Calculated properties

At the r2SCAN+rVV10 with independent particles and HSE06's gap, at long wavelengths level, CsAlS2 [C2/c] shows a zero-frequency birefringence at the independent-particle level of 0.059 and a static refractive index in the independent-particle approximation of 1.91. At the r2SCAN level, MnFe2Ga3 [P4/mmm] shows a volume of 13.5 Å³/atom. At the r2SCAN level, AgNpSe2 [P21/c] shows a volume of 24.5 Å³/atom. At the r2SCAN level, Sr2IrGa [R3m] shows a hyperbolic bandwidth of 0.00 eV, a chroma C* of 8, a lightness index L* of 73, a redness (a*) of -5, a b* color value (+ yellow, − blue) of -7 and a lowest principal plasma energy of 3.02 eV. At the r2SCAN level, α-gallium trifluoride shows a net magnetic moment μ of 0.00 μ_B/atom. At the a thermal average over PBEsol's bands (fitted to HSE06's, with spin-orbit coupling) level, HgCd2S3 [Cc] shows a hole conductivity effective mass (HSE06 bands) of 0.761 m_0. At the HSE06 level, Cu2MgSiSeS3 [Cm] shows a calculated Eg^dir of 2.73 eV and a calculated band gap with SOC of 2.72 eV. According to r2SCAN, Ca4CrN4 [Pnma] has a bulk modulus of 69 GPa. According to r2SCANh, Ba8HfTi7O24 [I4mm] has an E_form of -3.46 eV atom⁻¹. According to r2SCAN, the (100) surface of fresnoite (Ba2TiSi2O8) has an IP of 5.90 eV. According to r2SCAN+U, copper phosphate [P-1] has a r2SCAN+U BTE phonon MFP at 50% thermal conductivity accumulation at room temperature of 22.3 nm, a 4-phonon to total scattering rate ratio τ_4ph⁻¹/τ_tot⁻¹ for heat-carrying modes (phonon BTE, r2SCAN+U, 300 K) of 14.1 % and a κL/κL,bulk for 50 nm grains at room temperature (r2SCAN+U) of 62.2 %. At the r2SCAN level, Tb4C2N [C2/m] shows a highest zone-centre vibrational wavenumber excluding the longitudinal-optical (LO) shift of 523 cm⁻¹, a min. optical phonon freq. of 59 cm⁻¹ and an rms vibrational wavenumber of 255 cm⁻¹.